{"compound": "Ga3AlP4", "space_group": "P-43m", "system": "Li on Al's site, an ordered alloy", "method": "r²SCAN", "distance from the Li atom to its nearest neighbour, Ga (charge +4) [Å]": 2.45, "displacement of the Li atom from the lattice site (charge +4) [Å]": 2.44, "distance from the Li atom to its nearest neighbour, P (charge -1) [Å]": 2.36, "displacement of the Li atom from the lattice site (charge -1) [Å]": 0.02, "distance from the Li atom to its nearest neighbour, P (charge -2) [Å]": 2.35, "displacement of the Li atom from the lattice site (charge -2) [Å]": 0.01}